Compound & Symmetry & Functional & Result \\
\hline
BaLaCl$_{4}$ & C2/c & r²SCAN+rVV10 & density of states at the Fermi level 0.083 per eV per atom \\
C$_{16}$H$_{16}$N$_{4}$O$_{3}$ & P$\bar{1}$ & HSE06 & calculated bandgap energy 2.66 eV \\
Ti$_{2}$VAuN & P4/mmm & r2SCAN & net magnetization 0.00 μB/atom \\
Sr$_{3}$CoMn$_{2}$O$_{9}$ & C2/m & r²SCAN+U & ω$_{p}$ 1.72 eV; root-mean-square Fermi velocity 2.32 ×10⁵ m/s; λ × ρ$_{0}$ 41.0 ×10⁻¹⁶ Ω m²; minimum unscreened plasma frequency 1.61 eV; ħω_p (max) 1.83 eV; ρ$_{0λ}$ along the best axis 38.2 ×10⁻¹⁶ Ω m² \\